With RPBE//r2SCAN+rVV10, we obtain for the etch step (*O)2(*SiF)SiF + HF(g) → (*O)(*SiF)SiF2 + *OH (HF breaking the Si-O back bond; O inserted in two of its back bonds) on F/Si(100)-(2×1) with F-Si-Si-F dimers (periodic slab with a lateral area of 1.18 nm²) (remark: r2SCAN+rVV10 missed its lab check on barriers) an activation barrier (from the adsorbed state) of 0.85 eV, a transition-state energy (relative to the separated reactants) of 0.93 eV, a reverse barrier of 1.15 eV and an overall barrier (largest rise from any state to a later one) of 0.93 eV.